| Crystal | System | Theory | Remark | Result |
|---|---|---|---|---|
| Co(CO)3(NO) adsorbed on the bare (110) facet of W | coverage 0.88 per nm², intact | r²SCAN+rVV10 | this method missed its lab check | adsorption energy (negative if bound) -6.14 eV |
| silicon monovacancy on the mixed palladium–silicon termination of Fe2P-type Pd2Si(10-10) | ideal cut, lowest-energy termination | PBEsol | the same calculation in r2SCAN missed its lab check on pure metals' adatoms; the crystal distorts easily, so it may depend on the cell | migration barrier along [001] 1.53 eV; Q∥ (E_f + Em) for diffusion parallel to [001], stoichiometric crystal at 300 °C 2.13 eV |